Computed values

[DD-r2SCANH] SrCaPI (space group R3m), neutral Sr vacancy, 28 atoms per supercell: theoretical maximum bandgap in the neighbourhood of the Fermi energy = 1.532 eV, theoretical energy of the lowest unoccupied state relative to the highest occupied state = 1.081 eV, net spin magnetisation per cell = 2 μB, maximum spin magnetic moment on a single atom = 0.243 μB
[HSE] Ba2SrS3 (space group P-3m1), Y-for-Ba substitution, 1 out of 18: theoretical maximum bandgap in the neighbourhood of the Fermi energy = 3.083 eV, theoretical energy of the lowest unoccupied state relative to the highest occupied state = 0.000 eV
[r2SCANh] CdIn2SnAs4 (space group I-42m): theoretical maximum bandgap in the neighbourhood of the Fermi energy = 0.348 eV, theoretical energy of the lowest unoccupied state relative to the highest occupied state = 0.348 eV
[HSE] PtN2O2 (space group R-3m), Pd-for-Pt substitution, 1 out of 7: theoretical maximum bandgap in the neighbourhood of the Fermi energy = 2.685 eV, theoretical energy of the lowest unoccupied state relative to the highest occupied state = 2.685 eV
[HSE] TiSi7C8 (space group P3m1), N-for-C substitution (site 4 of 8), doped with 12.5% nitrogen: theoretical maximum bandgap in the neighbourhood of the Fermi energy = 0.572 eV, theoretical energy of the lowest unoccupied state relative to the highest occupied state = 0.000 eV
[HSE] Ga3Al2BAs6 (space group P1), Si-for-Al substitution (site 1 of 2), 1 out of 4: theoretical maximum bandgap in the neighbourhood of the Fermi energy = 0.896 eV, theoretical energy of the lowest unoccupied state relative to the highest occupied state = 0.000 eV
[optB88-vdW] In2Al3P5 (space group C2): theoretical maximum bandgap in the neighbourhood of the Fermi energy = 1.733 eV, theoretical energy of the lowest unoccupied state relative to the highest occupied state = 1.733 eV
[HSE] Ca2PtO4 (space group Pbam), F-for-O substitution (next to 2 Pt), 1 out of 16: theoretical maximum bandgap in the neighbourhood of the Fermi energy = 2.146 eV, theoretical energy of the lowest unoccupied state relative to the highest occupied state = 2.146 eV, net spin magnetisation per cell = 1 μB, maximum spin magnetic moment on a single atom = 0.520 μB
[BEEF-vdW] Rb2CaNiF6 (space group Fm-3m), neutral Ca on the Rb site, 30 atoms per supercell (remark: doubtful): theoretical maximum bandgap in the neighbourhood of the Fermi energy = 1.156 eV
[HSE] In2Ga2Al3P7 (space group P1): theoretical maximum bandgap in the neighbourhood of the Fermi energy = 2.197 eV, theoretical energy of the lowest unoccupied state relative to the highest occupied state = 2.197 eV
[r2SCAN+SOC] AgCu2PS4 (space group Pmn21), Pb-for-Ag substitution, 1 out of 4: theoretical maximum bandgap in the neighbourhood of the Fermi energy = 0.758 eV, theoretical energy of the lowest unoccupied state relative to the highest occupied state = 0.000 eV
[HSE] Sc3InAl4N8 (space group Pm), O-for-N substitution (site 3 of 8), doped with 6.25% oxygen: theoretical maximum bandgap in the neighbourhood of the Fermi energy = 2.043 eV, theoretical energy of the lowest unoccupied state relative to the highest occupied state = 0.442 eV, net spin magnetisation per cell = 1 μB, maximum spin magnetic moment on a single atom = 0.111 μB
[HSE] Cd2Zn4SSe5 (space group Cm), Hg substituting for Zn (site 4 of 4), 1 in 12: theoretical maximum bandgap in the neighbourhood of the Fermi energy = 1.873 eV, theoretical energy of the lowest unoccupied state relative to the highest occupied state = 1.873 eV
[HSE] hexagonal gadolinia: theoretical maximum bandgap in the neighbourhood of the Fermi energy = 5.227 eV, theoretical energy of the lowest unoccupied state relative to the highest occupied state = 5.227 eV, maximum spin magnetic moment on a single atom = 6.921 μB; vs lab value: Gd2O3 (Ia-3): band gap = 5.2 eV
[HSE] SrTaNO2 (space group P4mm), S substituting for N, 1 in 6: theoretical maximum bandgap in the neighbourhood of the Fermi energy = 2.908 eV, theoretical energy of the lowest unoccupied state relative to the highest occupied state = 0.000 eV; vs lab value: undoped SrTaNO2 (perovskite, I4/mcm): optical gap = 2.2 eV (diffuse reflectance)
[PBE0] CdZn7S8 (space group Pm), Se substituting for S (site 6 of 8), 1 in 16: theoretical maximum bandgap in the neighbourhood of the Fermi energy = 3.592 eV, theoretical energy of the lowest unoccupied state relative to the highest occupied state = 3.592 eV
[HISS] SrCaHgP2 (space group Cmc21), Ba substituting for Sr, 1 in 6: theoretical maximum bandgap in the neighbourhood of the Fermi energy = 1.442 eV, theoretical energy of the lowest unoccupied state relative to the highest occupied state = 1.442 eV
[r²SCAN] w-boron nitride (space group P63mc), As-for-B substitution, 1 out of 36: theoretical maximum bandgap in the neighbourhood of the Fermi energy = 3.390 eV, theoretical energy of the lowest unoccupied state relative to the highest occupied state = 1.552 eV; vs lab value: undoped BN (hexagonal, P63/mmc): band gap = 6.0 eV
[HSE] Ti3SnO8 (space group P2), F-for-O substitution (site 2 of 4), 1 out of 32: theoretical maximum bandgap in the neighbourhood of the Fermi energy = 3.946 eV, theoretical energy of the lowest unoccupied state relative to the highest occupied state = 0.000 eV
[PBE0] corundum-type gallium(III) oxide, Ge-for-O substitution, 1 out of 24: theoretical maximum bandgap in the neighbourhood of the Fermi energy = 3.066 eV, theoretical energy of the lowest unoccupied state relative to the highest occupied state = 3.066 eV; vs lab value: undoped Ga2O3 (α, corundum, R-3c): band gap = 5.1 eV
[HSE] RbAuZnS2 (space group Cmme), neutral Rb vacancy, 30 atoms per supercell: theoretical maximum bandgap in the neighbourhood of the Fermi energy = 2.856 eV, theoretical energy of the lowest unoccupied state relative to the highest occupied state = 0.000 eV
[GGA-PBEsol] LiBaInCl6 (space group P312): theoretical maximum bandgap in the neighbourhood of the Fermi energy = 3.699 eV, theoretical energy of the lowest unoccupied state relative to the highest occupied state = 3.699 eV
[HSE] BaSrNCl (space group R3m), La-for-Sr substitution, 1 out of 7: theoretical maximum bandgap in the neighbourhood of the Fermi energy = 2.327 eV, theoretical energy of the lowest unoccupied state relative to the highest occupied state = 0.000 eV
[HSE] YCuS2 (space group P21/c), Ca-for-Y substitution, 1 out of 8: theoretical maximum bandgap in the neighbourhood of the Fermi energy = 2.350 eV, theoretical energy of the lowest unoccupied state relative to the highest occupied state = 0.000 eV